Within HSE06 hybrid DFT, V(O)–N(O) in α-aluminum oxide (space group R-3c, #167) (charge +2, spin 1/2, about C1 symmetry, nucleus: Al with 4 O at 1.75 to 1.96 Å and 1 N at 1.86 Å, 1.86 Å from the atom with the most spin) (remark: the isotropic part lacks core polarization) is found to have an isotropic ²⁷Al hyperfine coupling a of -31.8 MHz and an axial ²⁷Al hyperfine coupling b (A∥ = a + 2b) of 1.05 MHz.
P(Al) in w-aluminum nitride (charge +1, spin 1/2, about Cs symmetry, nucleus: Al with 4 N at 1.87 to 1.98 Å, 2.86 Å from the atom with the most spin, mean of 2 alike) was studied in HSE06 hybrid DFT (remark: this charge is never the stable one; the isotropic part lacks core polarization), where its isotropic ²⁷Al hyperfine coupling a equals -8.99 MHz and its axial ²⁷Al hyperfine coupling b (A∥ = a + 2b) equals 2.77 MHz.